crystal & method & E(step foot) − E(terrace) [eV] \\
\hline
single Co atom adsorbed at the B step edge (triangular microfacet) of Ir(111) & RPBE & -0.601 \\